Simulation summary

monoclinic Y$_3$Ni$_2$Zn$_4$ (C2/m) by r²SCAN (remark: metallic, and in good metals electrons carry most of the heat) → B/G 3.41, longitudinal wave velocity 4.19 km s⁻¹, v$_t$ 1.93 km s⁻¹, mean sound velocity v$_m$ 2.17 km s⁻¹, characteristic Debye temperature Θ 243 K, κ$_{min}$ 0.63 W m⁻¹ K⁻¹
rhombohedral Cu$_2$NiMn$_3$O$_8$ (R$\bar{3}$m) by r2SCAN+U → B/G 2.98, longitudinal wave velocity 6.68 km s⁻¹, v$_t$ 3.22 km s⁻¹, mean sound velocity v$_m$ 3.62 km s⁻¹, characteristic Debye temperature Θ 497 K, κ$_{min}$ 1.6 W m⁻¹ K⁻¹
trigonal ordered Rb$_{1.5}$Na$_{0.5}$BeF$_4$ (P$\bar{3}$m1) by r²SCAN → B/G 1.84, longitudinal wave velocity 4.26 km s⁻¹, v$_t$ 2.40 km s⁻¹, mean sound velocity v$_m$ 2.67 km s⁻¹, characteristic Debye temperature Θ 321 K, κ$_{min}$ 0.82 W m⁻¹ K⁻¹
tetragonal Ni$_7$AlAs$_2$ (I4/mmm) by r²SCAN (remark: metallic, and in good metals electrons carry most of the heat) → B/G 2.53, longitudinal wave velocity 5.90 km s⁻¹, v$_t$ 3.00 km s⁻¹, mean sound velocity v$_m$ 3.36 km s⁻¹, characteristic Debye temperature Θ 434 K, κ$_{min}$ 1.2 W m⁻¹ K⁻¹